DFT results

Task: estimate the RPBE ΔSCF on r2SCAN+rVV10 geometries result for a surface Ta atom (bonded to 5 N, and to C of the adsorbate; 0.4 Å below the adsorbate-free surface's top heavy atom; one of 2 alike) beside reacted CF3 (split into CF2 (on Ta) and F (on Ta)) on bare cubic TaN(100), distorted (coverage 0.65 per nm²) (remark: its lab check passed, but had no case like this; the thin slab distorts; the surface is metastable, as it has a lower form; the slab is probably too thin, so it may be 0.4 eV off; its calibration, in a metal, may not carry over; other products may be lower).
Answer: Ta 4f7/2 core-level binding energy relative to E_F (calibrated against one experimental peak) 23.38 eV